Calculated properties

formula	space group	method	result
trigonal La2LuCl9	No. 150	HSE06	volume 41 Å³/atom
orthorhombic K2AgCuO4	No. 47	r²SCAN+rVV10	density 4.48 g/cm³; energy above competing phases 12 meV/atom; cohesive energy 3.56 eV/atom
tetragonal CsScF4	No. 123	r²SCAN	volume 19 Å³/atom
orthorhombic GdBiSc2O6	No. 31	r²SCAN	bulk modulus 163 GPa